Simulation summary

According to r²SCAN, the (100) orthorhombic Ba2SrCl6 surface (Immm) (slab thickness = 10.1 Å) has an E_vac − E_CBM of 1.0 eV.
According to HSE06, the (11-20) surface of Cd4ZnS4Te (R3m) (8.3 Å film) has an E_vac − E_CBM of 3.8 eV.
According to HSE06, the (001) monoclinic lutetium niobate surface (C2/m) (slab thickness = 20.2 Å) has an E_vac − E_CBM of 3.9 eV.
According to rev-vdW-DF2, a two-dimensional crystal of monoclinic Bi4Sb2SeTe8 (Cm) (1-layer) (remark: doubtful) has an E_vac − E_CBM of 4.7 eV.
According to LDA, a two-dimensional crystal of tetragonal Cu2CrSe4 (I-42m) (1-layer) has an E_vac − E_CBM of 4.8 eV.
At the HSEsol level, a two-dimensional crystal of hexagonal nickel dioxide (P6_3mc) (layer count 2) shows an E_vac − E_CBM of 6.9 eV.
At the HSE12 level, a two-dimensional crystal of rhombohedral hafnium disulfide (R-3m) (layer count 4) shows an E_vac − E_CBM of 4.9 eV.
According to HSE06, the (11-20) rhombohedral CsScS2 surface (R3m) (slab thickness = 5.7 Å) has an E_vac − E_CBM of 1.7 eV.
At the HISS level, the (100) dittmarite-type KH2NiPO5 surface (slab thickness = 8.3 Å) shows an E_vac − E_CBM of 2.0 eV.
According to PBEsol, the (010) monoclinic Cd3SSe2 surface (Cc) (slab thickness = 6.4 Å) has an E_vac − E_CBM of 4.1 eV.
At the LDA level, the (101) tetragonal Ba3Y2O6 surface (I4/mmm) (slab thickness = 8.5 Å) shows an E_vac − E_CBM of 1.0 eV.
According to WC, the (110) surface of TiSnS4 (Imma) (10.0 Å film) has an E_vac − E_CBM of 5.4 eV.
According to HSE03, neutral Sb_S (2-fold site) in a sheet of antimony trisulfide (supercell size: 30 atoms) (remark: doubtful) has an E_vac − E_CBM of 4.5 eV.
According to r²SCAN+D3(BJ), the (100) tetragonal FrNa2AsS4 surface (I-42m) (slab thickness = 3.6 Å) has an E_vac − E_CBM of 3.0 eV.
According to HSE06, the (11-20) rhombohedral MgPb4S2Se3 surface (R3m) (slab thickness = 6.2 Å) (remark: doubtful: the cells may differ in a second way, such as a distortion that only some of them made, so their differences needn't come from the stated change) has an E_vac − E_CBM of 3.8 eV.
At the r²SCAN+D3(BJ) level, the (11-20) hexagonal BaCdOS surface (P6_3mc) (slab thickness = 8.3 Å) shows an E_vac − E_CBM of 2.2 eV.
At the r²SCAN level, the (010) monoclinic CuBiO2 surface (C2/m) (slab thickness = 9.0 Å) shows an E_vac − E_CBM of 3.2 eV.
According to MS1, a (100) film of CsVS3 (about 10 Å thick (on the ordered crystal's own axes), with Se for the outermost S) has an E_vac − E_CBM of 3.9 eV.
At the revTPSS level, the (010) surface of GaAlN2 (Pna21) (15.7 Å film) shows an E_vac − E_CBM of 3.2 eV.
At the r²SCAN level, the (11-20) trigonal Ca3STe2 surface (P-3m1) (slab thickness = 4.3 Å) shows an E_vac − E_CBM of 2.1 eV.
According to HSE06, the (10-10) β-sodium azide surface (slab thickness = 8.4 Å) has an E_vac − E_CBM of 2.0 eV.
At the HISS level, a two-dimensional crystal of rhombohedral Ga2SnI6 (R3) (1-layer) shows an E_vac − E_CBM of 3.4 eV.
According to HISS, the (010) orthorhombic Hg3STe2 surface (Cmc2_1) (slab thickness = 7.7 Å) has an E_vac − E_CBM of 4.1 eV.
According to r²SCAN, Br substituting for I in a sheet of La2GeI2 (1 in 14) (remark: doubtful: the result may have an error that comes from the set-up or the analysis) has an E_vac − E_CBM of 4.4 eV.